isolated neutral Os–Pt diatomic system, lowest electronic state identified by scalar-relativistic r2SCAN -> HOMO energy at 1 Å -5.40 eV, HOMO energy at 1.1 Å -4.56 eV, HOMO energy at 1.2 Å -4.22 eV, HOMO energy at 1.3 Å -4.30 eV, HOMO energy at 1.4 Å -4.39 eV, HOMO energy at 1.5 Å -4.49 eV
isolated neutral He–Os diatomic system, lowest electronic state identified by scalar-relativistic r2SCAN -> HOMO energy at 0.35 Å -6.34 eV, HOMO energy at 0.4 Å -6.37 eV, HOMO energy at 0.45 Å -6.40 eV, HOMO energy at 0.5 Å -6.44 eV, HOMO energy at 0.6 Å -6.48 eV, HOMO energy at 0.7 Å -6.40 eV